First-principles data

| compound | case | functional | remark | reactive adsorption energy from the gas (negative if exothermic) [eV] |
|---|---|---|---|---|
| HBr on clean Ru(0001) | coverage 0.99 per nm², reacted: split into Br (on Ru) and H (on Ru), 1 Br-H bond opened | vdW-DF2 | the same calculation in r2SCAN+rVV10 missed its lab check; other products may be lower | -2.04 |
| SiH2 on clean Mo(110) | coverage 0.89 per nm², reacted: split into SiH (on Mo) and H (on Mo), 1 Si-H bond opened | r²SCAN+rVV10 | this method missed its lab check; other products may be lower | -5.05 |
| HfF4 adsorbed on Cl-terminated Si(100)-(2×1) with one Cl per dimer atom | coverage 0.85 per nm², reacted: HfF4Cl (with Cl from the surface, on Si) | rev-vdW-DF2//r²SCAN+rVV10 | not checked against measurements; other products may be lower | -0.46 |
| GaMe3 adsorbed on bare Ti(0001) | coverage 0.84 per nm², reacted: split into GaC2H5 (on Ti), CH3 (on Ti) and H (on Ti), 1 Ga-C and 1 C-H bonds opened | r²SCAN+rVV10 | this method missed its lab check; the slab's magnetism is unchecked; the slab's magnetism is probably much exaggerated; other products may be lower | -4.09 |
| H2S adsorbed on fluorinated bixbyite Y2O3(111), with 3.1 bridging F per nm² | coverage 0.52 per nm², reacted: split into SH (on Y) and H (on O), 1 S-H bond opened | ωB97M-V//r²SCAN+rVV10 | not checked against measurements; other products may be lower | -1.95 |
| SiF2 adsorbed on the α-cristobalite SiO2 (101) surface with 2.4 OSiMe3 nm⁻² and 2.4 OH nm⁻² | coverage 0.61 per nm², reacted: SiCH3F2 (with CH3 from the surface, on Si) | r²SCAN+rVV10 | not checked against measurements; one of several forms of this termination; other products may be lower | -1.84 |
| SiCl4/α-Al2O3(0001) adsorption system, bare surface | coverage 0.73 per nm², reacted: split into SiCl3 (on Al and O) and Cl (on Al), 1 Si-Cl bond opened | ωB97M-V//r²SCAN+rVV10 | not checked against measurements; other products may be lower | -2.27 |
| HBr adsorbed on the (0001) face of β-Si3N4 carrying 6.0 × 10¹⁴ cm⁻² NH2 and 6.0 × 10¹⁴ cm⁻² NH | coverage 0.67 per nm², reacted: split into Br (unbound) and H (on N), 1 Br-H bond opened | r²SCAN+rVV10 | not checked against measurements; other products may be lower | -1.22 |
| O2 adsorbed on amorphous Si2N2O with 1.7 NH2, 3.4 OH and 3.4 NH per nm² | coverage 0.85 per nm², reacted: split into O (on N) and O (on Si), 1 O-O bond opened | ωB97M-V//r²SCAN+rVV10 | not checked against measurements; one small patch, and a learned potential made the glass; the surface is metastable, as it has a lower form; other products may be lower | -0.08 |
| RuO4 on clean Ir(111) | coverage 0.98 per nm², reacted: split into RuO3 (on Ir) and O (on Ir), 1 Ru-O bond opened | r²SCAN+rVV10 | this method missed its lab check; other products may be lower | -3.74 |
| adsorbed SiH4 on clean IrO2(110) | coverage 0.83 per nm², reacted: split into SiH2 (on Ir and O), H (on O) and H (on Ir), 2 Si-H bonds opened | r²SCAN+rVV10 | this method missed its lab check; the thin slab distorts; other products may be lower | -4.95 |
| GeCl4-adsorbed hydroxylated m-HfO2 (-111) surface, 2.3 bridging and 2.3 terminal OH groups/nm² | coverage 0.76 per nm², reacted: split into GeCl3 (on Hf and O) and Cl (on Hf), 1 Ge-Cl bond opened | rev-vdW-DF2//r²SCAN+rVV10 | not checked against measurements; other products may be lower | -1.49 |
| adsorbed OH on the O-terminated TiN(111) surface, where O fully occupies the next N layer and every third O carries one H | coverage 1.08 per nm², reacted: split into O (on Ti) and OH2 (with OH from the surface, unbound), 1 O-H bond opened | rev-vdW-DF2 | not checked against measurements; an idealized termination; other products may be lower | -3.85 |
| SF4 on clean Co(0001) | coverage 1.19 per nm², reacted: split into SF2 (on Co) and 2 × F (on Co), 2 S-F bonds opened | rev-vdW-DF2 | the same calculation in r2SCAN+rVV10 missed its lab check; other products may be lower | -3.45 |
| SiH(NMe2)3 adsorbed on bare Cu2O(111) | coverage 0.81 per nm², reacted: split into SiC6H18N3 (on Cu and O) and OH (with O from the surface, unbound), 1 Si-H bond opened | HSE06-D3//r²SCAN+rVV10 | not checked against measurements; other products may be lower | -2.94 |
| Si2H6 on fluorinated wurtzite ZnO(10-10) with 11.9 F/nm² | coverage 0.75 per nm², reacted: split into SiH3 (on F) and SiH3 (on O), 1 Si-Si bond opened | RPBE-D3//r²SCAN+rVV10 | not checked against measurements; electrons probably enter the slab's conduction band, so it's sensitive to the cell and method; the surface is metastable, as it has a lower form; other products may be lower | -1.34 |
| HO2 on clean Cu(111) | coverage 1.14 per nm², reacted: split into OH (on Cu) and O (on Cu), 1 O-O bond opened | rev-vdW-DF2 | the same calculation in r2SCAN+rVV10 missed its lab check; other products may be lower | -4.27 |
| HfCp2Cl2 adsorbed on bare θ-TaN(0001), ending in Ta | coverage 1.12 per nm², reacted: split into HfC10H10Cl (on Ta) and Cl (on Ta), 1 Hf-Cl bond opened | vdW-DF2 | the same calculation in r2SCAN+rVV10 missed its lab check; the surface is metastable, as it has a lower form; other products may be lower | -1.97 |
| adsorbed CF3COOH on clean CoSi2(111) with a Si–Co–Si triple layer as the outermost layer | coverage 0.91 per nm², reacted: split into OH (on Co and Si) and C2OF3 (on Co and Si), 1 C-O bond opened | rev-vdW-DF2 | not checked against measurements; other products may be lower | -1.70 |
| adsorbed HCl on clean RuO2(110) | coverage 0.85 per nm², reacted: split into Cl (on Ru) and H (on O), 1 Cl-H bond opened | vdW-DF2 | the same calculation in r2SCAN+rVV10 missed its lab check | -1.82 |
| Si0.5Ge0.5(100)-(2×1) with Cl-capped dimers (one Cl per dimer atom) and adsorbed XeF2 | coverage 0.82 per nm², reacted: split into Xe (unbound), F (on Ge and Si) and F (on Si), 2 Xe-F bonds opened | r²SCAN+rVV10 | not checked against measurements; one random arrangement of the alloy; other products may be lower | -5.23 |
| HfCp2Me2 adsorbed on bare W(110) | coverage 0.88 per nm², reacted: split into HfC10H10 (on W) and 2 × CH3 (on W), 4 Hf-C bonds opened | vdW-DF2 | the same calculation in r2SCAN+rVV10 missed its lab check; other products may be lower | -1.16 |
| H2Se adsorbate on a bare germanium (100) substrate, p(2×2) buckled-dimer surface | coverage 0.78 per nm², reacted: split into SeH (on Ge) and H (on Ge), 1 Se-H bond opened | HSE06-D3//r²SCAN+rVV10 | the same calculation in r2SCAN+rVV10 missed its lab check; other products may be lower | -1.78 |
| HCHO on hydroxylated anatase TiO2(001) with 4.7 terminal OH per nm² | coverage 0.78 per nm², reacted: CH3O2 (with OH from the surface, on Ti) | RPBE-D3//r²SCAN+rVV10 | not checked against measurements; the real surface's reconstruction is left out; other products may be lower | -0.79 |